DFT results

Experiment gives TlMnCl3 (Pm-3m) a Curie-Weiss temperature of -231 K (powder, fit above 160 K).
Q: What does r²SCAN+U fit to orders give for cubic TlMnCl3 (transition: Néel)?
A: The Curie-Weiss temperature by the fit to orders is -188 K, the magnon bandwidth by the fit to orders is 16 meV and the magnon speed by the fit to orders is 6.9 km/s.

Task: estimate the r²SCAN fit to orders result for La2Mn2O3Se2 [I4/mmm, No. 139] (transition: Néel).
Answer: Curie-Weiss temperature by the fit to orders -892 K, magnon bandwidth by the fit to orders 52 meV and magnon speed by the fit to orders 14.8 km/s